Simulation summary

Ti2Co3Ga (space group P-3m1)
functional: r²SCAN
energy of formation: -0.49 eV per atom

Co2NiPt2 (space group Amm2)
functional: PET-OMat-S (machine-learned potential)
shear modulus (Hill average): 90.39 GPa
Young's modulus (Hill average): 232.3 GPa
highest zone-centre vibration of the computed cell: 242.1 cm⁻¹
energy of mixing from Co2Pt3 and Co2Ni3 in the I4/mmm structure: -5.550 meV/atom
Poisson's ratio (Hill average): 0.285
longitudinal speed of sound in a polycrystal: 4.550 km/s

LiInF3 (space group No. 2), (001) surface plane, slab thickness = 13.2 Å
functional: EV93
work function: 4.89 eV

Sn2GeSi9 (space group Pmm2), Al substituting for Si (site 4 of 9), 1 in 36
functional: HSE
calculated widest gap near the Fermi level: 0.604 eV
calculated gap between filled and empty levels: 0.000 eV

LaY3Ga4 (space group No. 123), Al_Ga, substitution level 1/16
functional: r²SCAN
density of states within about 0.4 eV of the Fermi level: 0.457 states/eV per atom

TiRhCoZn (space group F-43m), (110) surface, 4.2 Å film
functional: PET-OMat-S (machine-learned potential)
surface energy: 1.86 J/m²

Cu3InSe4 (space group No. 121)
functional: r²SCAN
volume: 22.2 Å³ per atom

PdAuBi4 (space group No. 14), (001) surface plane, slab thickness = 10.2 Å
functional: r²SCAN
mean distance to the nearest neighbour: 2.754 Å
distance between the film's outermost nuclei: 8.149 Å
shortest distance between two atoms: 2.721 Å

ScNiGa2 (space group No. 63), (010) surface plane, slab thickness = 4.7 Å
functional: r²SCAN
work function: 3.70 eV

Sc4C2F3, P substituting for C in a sheet, 1 in 8
functional: r2SCAN-L
remark: doubtful
work function: 3.58 eV

Sr2PtNi3Ge4 (space group No. 115), neutral Sr_i, supercell size: 30 atoms
functional: rev-vdW-DF2
density of states within about 0.4 eV of the Fermi level: 0.475 states/eV per atom

In6GaP5As2 (space group No. 8), neutral Ga_As (site 2 of 2), 42-atom host supercell, chemical potentials taken from the elemental phases
functional: HSE
remark: doubtful: it includes the strain energy of another functional's geometry
defect formation energy: 2.31 eV

Cs2KI3 (space group No. 164), (10-10) surface plane, slab thickness = 13.6 Å
functional: HSE12
remark: doubtful: it includes the strain energy of another functional's geometry
surface energy: 0.19 J/m²

MgPdAu6 (space group No. 69), (110) surface plane, slab thickness = 7.0 Å
functional: PET-OMAD-S (machine-learned potential)
surface energy: 1.04 J/m²

CuAuF5 (space group No. 15)
functional: AK13
largest spin moment on one atom: 0.739 μB

La2Rh2Au (space group No. 65), (110) surface plane, slab thickness = 11.4 Å
functional: HISS
density of states within about 0.2 eV of the Fermi level: 0.429 states/eV per atom

TiMnCoSn (space group No. 216), neutral Mn_Ti, 32-atom host supercell, chemical potentials taken from the elemental phases
functional: GGA-PBEsol
defect formation energy: 1.49 eV

MgCu2SiTe3S (space group Pc)
functional: MACE-MPA-0 (machine-learned potential)
shear modulus (Hill average): 18.24 GPa
Young's modulus (Hill average): 48.77 GPa
highest zone-centre vibration of the computed cell: 390.9 cm⁻¹
energy of mixing from MgCu2SiS4 and MgCu2SiTe4 in the Pmn21 structure: 23.13 meV/atom
Poisson's ratio (Hill average): 0.337
longitudinal speed of sound in a polycrystal: 3.966 km/s

InGa4BAs6 (space group No. 115), Al_In, substitution level 1/4
functional: r²SCAN
lattice constant a: 3.924 Å
lattice constant c: 16.97 Å
mean distance from the doped site to its 4 nearest neighbours: 2.439 Å
change in volume per atom: -0.986 %

Sn5GeN8 (space group No. 166)
functional: v2-sregTM
mean electron mass: 0.11 electron masses

PtPb2 (space group No. 140), As_Pb, substitution level 1/16
functional: r²SCAN
lattice constant a: 6.964 Å
lattice constant c: 5.816 Å
mean distance from the doped site to its 15 nearest neighbours: 3.371 Å
change in volume per atom: -1.438 %

IrCo4 (space group No. 87), (101) surface plane, slab thickness = 8.9 Å
functional: GGA-PBEsol
density of states within about 0.2 eV of the Fermi level: 1.512 states/eV per atom
spin polarisation near the Fermi level: -29.62 %
largest spin moment on one atom: 1.835 μB

U2Ir2Sn (space group P4/mbm), (100) surface, 3.8 Å film
functional: GGA-PBEsol
work function: 3.52 eV

Pd5CuSe8 (space group I-4m2), neutral C interstitial, 28-atom cell, from the pure elements
functional: r2SCAN+SOC
remark: doubtful: it includes the strain energy of another functional's geometry
defect formation energy: 3.50 eV

CoPt2Al4 (space group No. 166)
functional: vdW-DF3-opt1
calculated band gap: 0.00 eV

CsHSe (space group No. 160), neutral V_H, 36-atom host supercell, chemical potentials taken from the elemental phases
functional: DFT-LDA
remark: doubtful: it includes the strain energy of another functional's geometry
defect formation energy: 1.58 eV

Zn5S2SeTe2 (space group No. 8), (010) surface plane, slab thickness = 8.1 Å
functional: HSE
mean distance to the nearest neighbour: 2.377 Å
distance between the film's outermost nuclei: 6.919 Å
shortest distance between two atoms: 2.271 Å

NiBi (space group Cmcm), (100) surface, 3.7 Å film
functional: DFT-LDA
remark: doubtful
work function: 4.50 eV

Cd4HgO5 (space group No. 12), (100) surface plane, slab thickness = 14.4 Å
functional: DFT-LDA
remark: doubtful
work function: 5.12 eV

ScZrTaO6 (space group P42nm), (100) surface, 7.2 Å film
functional: HSE
mean distance to the nearest neighbour: 1.951 Å
distance between the film's outermost nuclei: 6.845 Å
shortest distance between two atoms: 1.859 Å

rutile VO2 (space group No. 136), Si_O, x_Si = 25%
functional: GGA-PBEsol
density of states within about 0.4 eV of the Fermi level: 0.597 states/eV per atom
spin polarisation near the Fermi level: 12.73 %
net spin moment of the cell: 1.756 μB
largest spin moment on one atom: 0.987 μB

epsilon1-Cu3Ge (space group No. 59)
functional: WC
density of states within about 0.2 eV of the Fermi level: 0.278 states/eV per atom